Task: estimate the result of a mean-field microkinetic model on rev-vdW-DF2 (worse than guessing on published processes) for thermal ALD of Ni on Ni(111) from Ni(iPr-dad)2, then H2 (doses: 10 Pa for 2 s then 100 Pa for 10 s, with 5 s purges, iPr-dad: 1,4-diisopropyl-1,4-diazabutadiene) (remark: this model missed its lab check; the model has no sink for the precursor's carbon, so any that stays limits growth; self-limited growth, with solid C favoured).
Answer: net Ni growth per cycle at 200 °C 0.17 atoms/nm²